{"compound": "Al₂O₃ on (0001) 4H-SiC", "system": "O vacancy (charge +2; 2.9 Å into the amorphous Al2O3 from the interface at the Si face (0001) of 4H-SiC; nearest its centre are Al at 2.2 Å, O at 2.3 Å and Al at 2.4 Å) in a stack", "method": "PBEsol on HSE06 geometries", "remark": "atoms' shifts narrowly missed their lab check; one small model of the interface; includes a wider rearrangement of the stack; atoms move off their sites", "initial-state Al 2p binding-energy shift caused by the defect (mean over 2 atoms 3.0 Å from the defect's centre, the lower in value of 2 sorts there) [eV]": 0.17, "initial-state Al 2p binding-energy shift caused by the defect (one atom 3.0 Å from the defect's centre, the higher in value of 2 sorts there) [eV]": 0.66, "initial-state O 1s binding-energy shift caused by the defect (one atom 3.0 Å from the defect's centre, the lower in value of 2 sorts there) [eV]": 0.50, "initial-state O 1s binding-energy shift caused by the defect (one atom 3.0 Å from the defect's centre, the higher in value of 2 sorts there) [eV]": 0.62, "initial-state O 1s binding-energy shift caused by the defect (one atom 3.1 Å from the defect's centre, the lower in value of 2 sorts there) [eV]": 0.41, "initial-state O 1s binding-energy shift caused by the defect (one atom 3.1 Å from the defect's centre, the higher in value of 2 sorts there) [eV]": 1.63}